Calculated properties

Q: What does DFT (PBEsol) give for Ni2PdSb4 in C2/m, monoclinic?
A: The minimum interatomic distance is 2.605 angstrom.

Task: estimate the DFT-LDA result for monoclinic AlGaO3.
Answer: minimum interatomic distance 1.819 angstrom

Task: estimate the DFT (PBEsol) result for C5Hf6 in C2/m, monoclinic.
Answer: minimum interatomic distance 2.213 angstrom

Task: estimate the r2SCAN meta-GGA result for Pb5S4Se in C2/m.
Answer: minimum interatomic distance 2.971 angstrom